First-principles data

Within HSE06, BaPd2BiSb [P21/m] is found to have a computed bandgap energy of 0.0 eV.
MgZrPt2 intermetallic [Fm-3m] was studied in r2SCAN, where its mean atoms-in-molecules (AIM) charge on Mg equals 1.62 e, its mean atoms-in-molecules (AIM) charge on Zr equals 1.86 e and its mean atoms-in-molecules (AIM) charge on Pt equals -1.74 e.